First-principles data

At the r²SCAN-D4//ωB97X-D3(BJ) level, the reactant complex of the gas-phase protolysis WO2Cl2 + (CH3)2NNH2 → WO2(CH3N(CH3)NH)Cl + HCl (singlet) (remark: not checked against measurements) shows a ΔH(298 K) relative to separated reactants of -98.8 kJ/mol. According to PBEsol on r²SCAN+rVV10 geometries, a shorted capacitor of tetragonal (P4mm) KNbO3 (001) between Ru-ended RuAl(001) electrodes (16 cation planes thick, ending in NbO2 below and KO above, CsCl-type RuAl strained to fit the film, abrupt single-domain model, at the top electrode) (remark: the same calculation in r2SCAN+rVV10 missed its lab check; the electrode is strained by up to 5.8%; sensitive to the k-mesh; carriers spilled into the film in r2SCAN+rVV10, so barriers and fields reflect a pinned band edge, not the interface; includes any change in the interface's bonding) has a ΔφBn on switching P from pointing toward the electrode to pointing away from it of 0.37 eV. According to DFT-HSE06, Ga on As's site next to N on As's site in zinc-blende GaAs (F-43m) (charge 0, spin 1, about Cs symmetry, nucleus: Ga with 4 Ga at 2.44 to 2.59 Å, part of the defect and with the most spin) (remark: the ground state is unsure; the isotropic part lacks core polarization) has a Fermi contact term for ⁶⁹Ga of -86.1 MHz and a b(⁶⁹Ga) (axial hf term, A∥ = a + 2b) of -41.2 MHz. According to HISS, C at the O position in hexagonal La2O3 (spin magnetic moments of 2 and 1 μB in charge states +2 and +1, respectively) (remark: one charge is never the lowest (negative U); this method missed its lab check) has an ε(+1/+2) − Ev of 3.62 eV and an Ec − ε(+1/+2) of 2.27 eV. According to RPBE, CoFe (Pm-3m, no. 221) (pure shear stress on the (112) plane in the [-1-11] direction) (remark: the same calculation in PBEsol missed its lab check) has an ideal shear strength τ_max (first peak of true stress vs. strain) of 7.43 GPa. According to HSE06 on r²SCAN geometries, a Zn atom (neighbours O at 1.94, 1.95, 1.99 and 2.00 Å; nearest metal Zn at 2.78 Å; 6.76 Å from the defect) at an O vacancy holding one H (charge 0; as H on metal; the missing O was bonded to 2 In and 2 Zn; nearest metals Zn at 1.8 Å, Zn at 2.1 Å, In at 2.5 Å, In at 2.8 Å and In at 3.1 Å) in amorphous In-Zn-O with In:Zn = 2:1 (remark: a learned potential made the glass; it may ionize in a larger cell; this form is never the stable one in HSE06) has a l = 0 component of the spin population in the atom's PAW augmentation sphere of 0.005 electrons, a p-orbital spin population in the atom's PAW sphere of 0.005 electrons and a d-orbital spin population in the atom's PAW sphere of 0.002 electrons. According to DD-r²SCAN, Sr at the Hf position adjacent to W at the Hf position in monoclinic HfO2 (lowest-energy configuration for each charge state) (remark: the supercell may bias an open shell's anisotropy; not checked against measurements) has a biaxial strain coefficient of the formation energy ((001) plane, tensile strain positive) in charge state -1, Fermi energy at the valence-band maximum of -210 meV/% and a linear coefficient of E_f(ε) for uniaxial stress in the [100] direction, ε > 0 in tension, charge state -1, εF at the VBM of -105 meV/%. According to r²SCAN on HSE06 geometries, C at the O position adjacent to Si at the Al position in sapphire (Al2O3) (charge 0, spin 1/2, about C1 symmetry, nucleus: O with 4 Al at 1.85 to 1.97 Å, 2.74 Å from the atom with the most spin) has a quadrupolar coupling constant χ of oxygen-17 of 2.20 MHz and a N↑ − N↓ in the atom's Voronoi cell of 0.037 electrons. According to DFT-r2SCAN, an As dangling bond (backed by one As, one Ga and one In) with added OH near the interface of Al2O3 on As-terminated In0.5Ga0.5As(001) (interface 2: In0.5Ga0.5As(001)/Al2O3, lower In0.5Ga0.5As face, As termination, 1.3 Å into In0.5Ga0.5As) (remark: one site in one model; the passivant doesn't stay bonded at the defect; the defect moves or rebonds away from this site; its depth differs with its charge; this method missed its lab check) has an oxygen-hydrogen bond length, charge state -2 of 0.975 angstrom, a harmonic O-H stretch frequency at charge -2 of 3455 cm-1, an anharmonic O-H stretch vibration wavenumber, q = -2 of 3161 cm-1, a harmonic ω(O-D) at charge state -2 of 2515 cm-1 and an anharmonic O-D stretch wavenumber at charge state -2 of 2361 cm-1. At the ωB97M-V//r²SCAN+rVV10 level, a neutral B atom on Al's site in unpassivated clean AlAs(110) surface (1.36 nm² surface cell) (remark: r2SCAN+rVV10 missed its lab check) shows an energy change on moving the atom from the sixth layer to the top layer of -0.32 eV, an E_seg(6→2), negative = favourable of -0.06 eV, an E_seg(6→3), negative = favourable of -0.04 eV and a segregation energy to the 4th atomic layer from the 6th (negative = energetically favored) of -0.03 eV. At the DFT-r2SCAN level, Pt diffusion along the coincidence interface of Cu(111) with Ta-terminated WC-type TaN(0001) (matched at 4:3 surface cells, rotated by 30°, TaN strained by -0.6% and -0.6%) (remark: this method missed its lab check; an idealized interface; may depend on the cell's width) shows a diffusion activation energy along [-101], including any defect formation of 1.40 eV, a diffusion activation energy along [1-21], including any defect formation of 1.40 eV, an activation energy in the easiest direction minus the bulk value of -0.91 eV and a minimum Qgb plus segregation energy, relative to lattice diffusion of -1.30 eV. According to RPBE//rev-vdW-DF2, the decomposition of SiClCH3* into SiCH3* and Cl* over Ni/Si-terminated NiSi(010) (lattice constants ordered b < a < c) (remark: not checked against measurements) has a ΔrE for separately adsorbed species of -0.32 eV.